potassium scandium niobium oxide (KScNb2O6) [P4/mmm, tetragonal] | PBE (remark: without LO-TO splitting) | highest zone-center phonon frequency: 755 cm⁻¹
KLaFeTaO6 [F-43m, cubic] | PBEsol | lattice constant a: 7.903 Å | density: 6.872 g/cm³ | mean distance to the nearest neighbour: 2.136 Å
cobalt selenide (CoSe) [P63/mmc, hexagonal], uniaxially strained by -2.4% along [0001] | r2SCAN (remark: without LO-TO splitting) | highest zone-center phonon frequency: 251 cm⁻¹
RbO3Br [R3m, rhombohedral], in the CsO3Br lattice | PBEsol | mean distance to the nearest neighbour: 1.970 Å | mean distance from the Rb site to its 12 nearest neighbours: 3.317 Å
hafnium tantalum carbide (Hf2Ta3C5) [R-3m, rhombohedral] | PBEsol | volume: 11.4 Å³ per atom
lanthanum boride (LaB6) [Pm-3m, cubic], (111) in-plane biaxial strain of -2% | PBEsol | computed band gap: 0.00 eV
silver tantalum phosphide (AgTaP2) [R-3m, rhombohedral] | vdW-DF-C09 | density of states within about 0.2 eV of the Fermi level: 0.342 states/eV per atom | mean Fermi velocity: 4.048 10⁵ m/s
wurtzite SiGe [P63mc] | PBE | computed band gap: 0.37 eV [lab value: Si0.5Ge0.5 (alloy, amorphous): optical gap = 1.45 eV (film, hydrogenated a-Si,Ge:H, about 50 at.% Ge, glow discharge, Tauc plot)]
MnRu3B2C2 [P-6m2] | PBE (remark: doubtful: it includes the strain energy of another functional's geometry) | formation energy: 0.23 eV per atom
manganese hafnium oxide (MnHfO3) [R3c, rhombohedral] | PBEsol+U | net magnetic moment: 0.00 μB per atom
lead calcium ruthenium oxide (PbCaRu2O6) [I-42m, tetragonal] | LDA | density of states within about 0.2 eV of the Fermi level: 0.753 states/eV per atom | spin polarisation near the Fermi level: -16.00 % | largest spin moment on one atom: 0.163 μB
MgZnSiGeO6 [R3, rhombohedral] | PBE | lattice constant a: 4.910 Å | lattice constant c: 13.90 Å | density: 4.915 g/cm³ | mean distance to the nearest neighbour: 1.864 Å | shortest distance from Ge to its first shell of neighbours: 1.879 Å | longest distance from Ge to its first shell of neighbours: 1.971 Å
lanthanum lutetium aluminum oxide (LaLuAl2O6) [P-3m1, trigonal] | revTPSS | hole mass (harmonic mean over directions): 1.798 m_e
Au-Cu-Sn compound AuCuSn2 [P-31m, trigonal], uniaxially strained by +2.4% along [1-100] | PBEsol | mean transverse strain: -0.940 %
Zn3Sb2 [P42/nmc] | PET-OMat-S (machine-learned potential) | lowest optical phonon at the zone centre (negative if imaginary): -30.46 cm⁻¹
scandium gallium aluminum oxide (ScGa2AlO6) [Cm, monoclinic] | r2SCAN | mean electron effective mass: 0.40 electron masses